Computed values

InAsSe in Pnma; G0W0@r2SCAN; calculated G₀W₀ quasiparticle band gap 1.33 eV
Al1 In2 Sb3 in I-4m2; G0W0@r2SCAN; calculated G₀W₀ quasiparticle band gap 0.96 eV
Al1 K1 Te2 in C2/c, against: water; G0W0@r2SCAN; calculated G₀W₀ quasiparticle band gap 3.68 eV
As1 Ga1 O1 Sr1 in P63mc; G0W0@r2SCAN; calculated G₀W₀ quasiparticle band gap 2.54 eV